| compound | symmetry | functional | result |
|---|---|---|---|
| VCrNiO5 | C2/c, monoclinic | r2SCAN | net moment 0.00 μB per atom |
| SnMn2LiN | P4/mmm, tetragonal | PBE | largest atomic moment 2.21 μB; magnetisation 0.00 T; size of the spin polarisation at Fermi level 0.0 %; lead of parallel spins over the best other order -186 meV per magnetic atom |